{"formula": "Sc₄PdZnGa₂", "sg": "R3̄m", "xc": "PBEsol", "elastic stiffness c33 [GPa]": 186.5, "elastic stiffness c44 [GPa]": 38.82, "Hill-averaged Poisson ratio": 0.294, "polycrystalline longitudinal elastic wave velocity v_l [km/s]": 5.229, "polycrystalline transverse sound velocity [km/s]": 2.824, "Debye temperature from elastic wave velocities [K]": 358.3}